[r²SCAN] Pd3Ag (space group I4/mmm): spectral extent of optical hyperbolicity = 0.00 eV, mean imaginary part of the interband dielectric function from 800 to 2500 nm = 52
[r²SCAN] Y5PdSe4 (space group C2/m): spectral extent of optical hyperbolicity = 0.00 eV, mean imaginary part of the interband dielectric function from 800 to 2500 nm = 28
[r²SCAN] Mg2AgGa2Al2 (space group C2/m): spectral extent of optical hyperbolicity = 0.00 eV, mean imaginary part of the interband dielectric function from 800 to 2500 nm = 46
[r²SCAN] Ca2Pt5InAl2 (space group P4/mbm): spectral extent of optical hyperbolicity = 0.00 eV, mean imaginary part of the interband dielectric function from 800 to 2500 nm = 41
[r²SCAN] Pd3Te2 (space group Cmcm): spectral extent of optical hyperbolicity = 0.00 eV, mean imaginary part of the interband dielectric function from 800 to 2500 nm = 39
[r²SCAN] Y4IrAu3 (space group P4/mmm): spectral extent of optical hyperbolicity = 0.00 eV, mean imaginary part of the interband dielectric function from 800 to 2500 nm = 23
[r²SCAN] DyIrIn (space group P-62m): spectral extent of optical hyperbolicity = 0.00 eV, mean imaginary part of the interband dielectric function from 800 to 2500 nm = 44
[r²SCAN] Ca8Ag2Al (space group C2/m): spectral extent of optical hyperbolicity = 0.00 eV, mean imaginary part of the interband dielectric function from 800 to 2500 nm = 41
[r²SCAN] SrRhIrSn2 (space group P4/nmm): spectral extent of optical hyperbolicity = 0.00 eV, mean imaginary part of the interband dielectric function from 800 to 2500 nm = 43
[r²SCAN] Au2In2Ga (space group P21/m): spectral extent of optical hyperbolicity = 0.00 eV, mean imaginary part of the interband dielectric function from 800 to 2500 nm = 45
[r²SCAN] Y6InS4 (space group Cmcm): spectral extent of optical hyperbolicity = 0.00 eV, mean imaginary part of the interband dielectric function from 800 to 2500 nm = 31
[r²SCAN] Pt8InGa2 (space group C2/m): spectral extent of optical hyperbolicity = 0.00 eV, mean imaginary part of the interband dielectric function from 800 to 2500 nm = 48